{"formula": "amorphous Al2O3 with 7.2 OH per nm²", "case": "reaction O-H* + AlMe2(OiPr) → O-AlMe(OiPr)* + CH4 (AlMe2(OiPr) = isopropoxodimethylaluminium) at a full inhibitor layer of bis(dimethylamino)dimethylsilane (bound by SiMe2(NMe2)2 + H* → SiC4H12N* + C2H7N; 1.8 per nm²), 1.11 nm² cell, gas at 10 Pa", "xc": "transition-state theory on rev-vdW-DF2//r2SCAN+rVV10", "remark": "not checked against measurements; one patch of a glass that a learned potential made; the slab has a lower form; with estimated vibrations", "log10 of the net rate per site in s⁻¹, ignoring competing reactions (150 °C)": 1.6, "log10 of the net rate per site in s⁻¹, ignoring competing reactions (250 °C)": 2.6, "log10 of the net rate per site in s⁻¹, ignoring competing reactions (350 °C)": 1.6}
{"formula": "reaction H₂* + F* → HF* + H* on W(110)", "xc": "RPBE//rev-vdW-DF2", "activation barrier from the separately adsorbed reactants [eV]": 0.77}
{"formula": "ZnInGaO₄", "sg": "R3m", "case": "iron substituting for gallium (FeGa), modeled as ordered, defect of charge +1 with 4 unpaired spins, ignoring phonon scattering by free carriers, mean over all directions", "xc": "r2SCAN + T-matrix and Boltzmann transport", "remark": "this method missed its lab check on dopants that give free carriers; the defect's scattering is probably a little low; leaves out scattering by the defect's spin or reorientation; the change in the bonds probably reaches beyond the atoms calculated; the real, disordered material conducts heat much less well", "threshold defect concentration (lowering the lattice thermal conductivity at 300 K by 10%) [cm⁻³]": 3.4e+20}
{"formula": "amorphous SiO₂ surface bearing 4.1 OH groups per nm²", "case": "reaction O-H* + MoCl5 → O-MoCl4* + HCl at a full inhibitor layer of pivalic acid (bound by tBuCOOH + OH* → C5H9O2* + H2O; 2.8 per nm²), less one molecule per cell,, surface cell area 1.45 nm², p = 10 Pa", "xc": "transition-state theory on optB88-vdW//r2SCAN+rVV10", "remark": "not checked against measurements; one patch of a glass that a learned potential made; the slab has a lower form; with estimated vibrations", "Arrhenius activation energy of the reaction from the adsorbed state (400 °C) [eV]": 1.07, "log10 of the rate constant of the reaction from the adsorbed state in s⁻¹ (400 °C)": 5.2, "log10 of the reverse rate constant in s⁻¹ (400 °C)": 8.5, "Arrhenius activation energy of desorption of the gaseous product (400 °C) [eV]": 0.27, "log10 of the rate constant of desorption of the gaseous product in s⁻¹ (400 °C)": 12.3, "log10 of the reaction probability per collision (400 °C)": -3.5}
{"formula": "substrate-free Hf₀.₅Zr₀.₅O₂ film 6 cation layers thick, cut parallel to the (001) plane of the monoclinic P21/c crystal", "case": "ordering: alternating Hf/Zr planes, added O (as peroxide): 2 per face per cell, cell area: 27 Å²", "xc": "HSE06 on r2SCAN+rVV10 geometries", "remark": "this method missed its lab check; the k-mesh can miss a band edge", "ionisation energy (from the bulk band edge, face with the higher vacuum level) [eV]": 9.66, "ionisation energy (from the bulk band edge, face with the lower vacuum level) [eV]": 9.63}
{"formula": "outward diffusion of Cl at the Al-terminated RuAl(100) surface", "case": "1.4 Cl atoms/nm², from its most stable site 2.15 to 4.3 Å deep to that up to 2.15 Å deep", "xc": "BEEF-vdW on rescaled rev-vdW-DF2 geometries", "remark": "not checked against measurements; the saddle leads to a state with a displaced host atom", "overall barrier (without zero-point energy) [eV]": 0.69}
{"formula": "polar orthorhombic (Pca21) ZrO2 with Al on 6.25% of the cation sites and compensating vacancies on 1.56% of the O sites", "case": "(001) film at -2% biaxial strain, one quasi-random Zr30Al2O63 cell, single domain, axis 1 the long one and 3 along the polarization as counted from fluorite", "xc": "PBEsol", "remark": "not checked against measurements", "piezoelectric constant e31 [C/m²]": -0.19, "piezoelectric constant e32 [C/m²]": -1.69, "piezoelectric constant e15 [C/m²]": 0.01, "piezoelectric constant e24 [C/m²]": 1.13}
{"formula": "Er-doped tetragonal (P42/nmc) Hf₀.₅Zr₀.₅O₂ with Er on 18.8% of cation sites and compensating vacancies on 4.69% of O sites", "case": "fully relaxed, single Hf₁₃Zr₁₃Er₆O₆₁ SQS", "xc": "HSE06 on r2SCAN+rVV10 geometries", "remark": "not checked against measurements; the polar phase is strongly distorted; a more distorted form of the stress-free polar phase is lower; the tetragonal cell is distorted, and is tetragonal only on average; nearer to cubic than to tetragonal; 4f levels left out", "highest filled level relative to the polar Pca21 phase's (aligned at the anions) [eV]": -0.03, "lowest empty level relative to the polar Pca21 phase's (aligned at the anions) [eV]": 0.15}
{"formula": "Cl₂ adsorbed on the clean Mo(110) surface", "case": "coverage 0.89 per nm², reacted: split into 2 × Cl (on Mo), 1 Cl-Cl bond opened", "xc": "rev-vdW-DF2", "shortest bond from adsorbate Cl to surface Mo [Å]": 2.50}
{"formula": "gas-phase reaction [AlCl2(SMe)]2 → 2 AlCl2(SMe)", "xc": "CCSD(T)//PBE0-D3(BJ)", "remark": "not checked against measurements", "dissociation enthalpy at 298 K [kJ/mol]": 200.6}
{"formula": "NH₂/NH-terminated β-Si₃N₄(0001) (6.0 NH₂ nm⁻², 6.0 NH nm⁻²)", "case": "band of the scissor of NH2 bonded to Si (2 modes per cell) at the reacting site before the step N-H* + SiMe2(NMe2)2 → N-SiMe2(NMe2)* + HNMe2, supercell cross-section 1.5 nm²", "xc": "rev-vdW-DF2", "remark": "such values missed their lab check in r2SCAN+rVV10", "harmonic wavenumber (intensity-weighted mean) [cm-1]": 1480}
{"formula": "CH₂Cl + I⁺ + 2e⁻ channel in the electron ionization of gas-phase CH₂ClI", "xc": "ωB97M-V//ωB97X-D3(BJ)", "thermochemical threshold energy at 0 K [eV]": 12.35}
{"formula": "tetragonal P4mm BaTiO₃(001) ferroelectric capacitor with V(001) electrodes under short-circuit boundary conditions", "case": "16 cation planes thick, ending in TiO2 below and BaO above, bcc V strained to fit the film, abrupt single-domain model, polarized away from the top interface, reached by spontaneous reversal from the opposite polarity, planes counted from the interface that the polarization points away from", "xc": "r2SCAN+rVV10", "remark": "not checked against measurements; the electrode is strained by up to 5.9%", "out-of-plane polar cation-anion offset in cation plane 7 [Å]": 0.14, "out-of-plane polar cation-anion offset in cation plane 8 [Å]": 0.16, "out-of-plane polar cation-anion offset in cation plane 9 [Å]": 0.13, "out-of-plane polar cation-anion offset in cation plane 10 [Å]": 0.14, "out-of-plane polar cation-anion offset in cation plane 11 [Å]": 0.12, "out-of-plane polar cation-anion offset in cation plane 12 [Å]": 0.13}
{"formula": "aqueous-phase scission of the yttrium–oxygen bond in Y(OH)F(H₂O)-OY(OH)₂(H₂O) (a molecular model for Y₂O₃) by H₂O₂ (whose oxygen–oxygen bond stays intact)", "case": "3 additional explicit water molecules, 1 M etchant, alternative to the lowest pathway found, incoming group binds to the metal first", "xc": "ωB97M-V/C-PCM//B3LYP-D4", "remark": "this method missed its lab check; the metal has fewer neighbors than in many solids, so may react far more easily than its film; the metal may hold too few waters; ωB97M-V's barriers on metals are below measured ones; forms with a further bridge, which can be much lower, were left out", "Gibbs energy barrier at 25 °C (largest rise from the reactants or any minimum reached first) [kJ/mol]": 75.8}
{"formula": "4H-SiC (P63mc) with Ga on 6.25% of the C sites (3.0×10²¹ cm⁻³)", "case": "periodic array of neutral dopants, site beside 4 Si (hexagonal), at the undoped r2SCAN lattice, site symmetry 3m, no spin-orbit coupling", "xc": "TASK on r2SCAN geometries", "remark": "not checked against measurements; another form is close in energy, and other methods may prefer it; the valence band edge is ill-defined", "calculated mean energy of the minority-spin Ga p level in the gap (above the valence band edge) [eV]": 0.46, "calculated bottom of the minority-spin Ga p level in the gap (above the valence band edge) [eV]": -0.64, "calculated top of the minority-spin Ga p level in the gap (above the valence band edge) [eV]": 1.17, "filling of the minority-spin Ga p level in the gap [%]": 100, "share on Ga of the minority-spin Ga p level in the gap [%]": 32}
{"formula": "Ge", "sg": "Fd3̄m", "case": "As_Ge at the (111) extrinsic stacking fault, +1 charge state, referenced to the corresponding site in the bulk", "xc": "PBEsol on rescaled r2SCAN geometries (VASP)", "remark": "not checked against measurements", "site energy (1.2 Å from the fault's middle, in cubic stacking) [eV]": -0.010, "site energy (2.0 Å from the fault's middle, in hexagonal stacking) [eV]": -0.033}
{"formula": "gas-phase dissociative electron attachment e⁻ + Mg(NEtMe)(OH) → Mg(NEtMe)⁻ + OH", "xc": "r2SCAN-D4//ωB97X-D3(BJ)", "remark": "not checked against measurements", "thermochemical threshold energy at 0 K [eV]": 3.50}
{"formula": "undercoordinated Si atom with three Si neighbours near the interface of a La-doped HfO₂/SiO₂ stack on Si(001)", "case": "depth 0.7 Å in the Si, upper (001) face against SiO₂, interface 1", "xc": "TASK", "remark": "one site in one model; the same calculation in HSE06 failed its lab check", "transition level above valence band of Si (0/-1) [eV]": 0.74}
{"formula": "zincblende GaP", "sg": "F4̄3m", "case": "titanium interstitial (Tiᵢ)", "xc": "r2SCAN", "Bader charge of the Ti atom (defect charge +3) [e]": 1.43, "Bader charge of the Ti atom (defect charge +2) [e]": 1.31, "Bader charge of the Ti atom (defect charge +1) [e]": 1.14, "Bader charge of the Ti atom (defect charge 0) [e]": 1.08, "Bader charge of the Ti atom (defect charge -1) [e]": 1.04}
{"formula": "HF₂⁻ attack on a Si(OH)₃-OSiH₃ cluster representing SiO₂ with Si–O bond rupture in aqueous medium", "case": "4 extra explicit H2O, [etchant] = 1 M, associative pathway", "xc": "LC-ωPBE-D3(BJ)/SMD//B3LYP-D4", "remark": "this method missed its lab check", "Gibbs energy barrier at 25 °C (largest rise from the reactants or any minimum reached first) [kJ/mol]": 57.1, "log10 of the Eyring rate per bond in s⁻¹ (25 °C, 1 mol/L of etchant)": 2.8}
{"formula": "reaction Rh(hfac)* → Rh* + hfac* on Rh(211)", "case": "hfac: hexafluoroacetylacetonate", "xc": "rev-vdW-DF2", "remark": "the barrier may be too low, as DFT didn't follow the whole path; the saddle is mainly another motion than the bond's breaking", "Rh-O distance in the transition state (breaking bond) [Å]": 3.68, "magnitude of the transition state's imaginary frequency (rigid slab) [cm-1]": 24, "net Bader charge on the adsorbate in the transition state [e]": -0.80, "zero-point correction to the forward barrier [eV]": -0.04}
{"formula": "zinc-blende GaAs", "sg": "F-43m", "case": "Ge on Ga's site, charge +1, no free-carrier scattering, 1e20 defects/cm³, 300 K, relaxation-time approximation", "xc": "PBEsol (partly with r2SCAN force constants) + T-matrix and Boltzmann transport", "remark": "the same calculation in r2SCAN missed its lab check on dopants that give free carriers; the defect's scattering is probably a little low", "phonon frequency (below which 50% of the heat is carried) [THz]": 1.6, "phonon mean free path (below which 50% of the heat is carried) [nm]": 240}
{"formula": "B-Ta₂O₅", "case": "platinum interstitial (Ptᵢ)", "xc": "G0W0@r2SCAN + r2SCAN relaxation energies", "remark": "a lower state may be missing; spin-orbit coupling matters here, and is left out; less sure for a partly filled d or f shell; an unsure finite-size correction; the host's gap is unsure; not converged with the cell's size; not checked against measurements", "transition level above valence band (+4/+2) [eV]": 2.50}
{"formula": "wurtzite Al₀.₆₇Sc₀.₃₃N doped with Mg on 12.5% of cation sites and charge-compensated by vacancies on 4.17% of the N sites", "case": "fully relaxed, single Al₂₆Sc₁₆Mg₆N₄₆ SQS", "xc": "r2SCAN+rVV10", "remark": "this method missed its lab check", "electromechanical coupling kt² [%]": 27.9}